Q: What does LAK give for LaIrGa3 in No. 107?
A: The electronic DOS in a window of about ±0.2 eV centered on the Fermi energy is 0.555 states/eV per atom.